First-principles data

Task: estimate the r2SCAN result for FeNiCuGe2 in #51.
Answer: largest atomic magnetic moment 2.21 Bohr magnetons, saturation magnetization 0.00 T, spin polarization ratio at the Fermi energy (absolute value) 0.00 % and energy of the lowest non-ferromagnetic order relative to the ferromagnetic state -69 meV per magnetic atom

Q: What does r2SCAN+U give for Ca4MgFe3O8 in #81?
A: The largest atomic magnetic moment is 3.38 Bohr magnetons, the saturation magnetization is 0.23 T and the energy of the lowest non-ferromagnetic order relative to the ferromagnetic state is -56.7 meV per magnetic atom.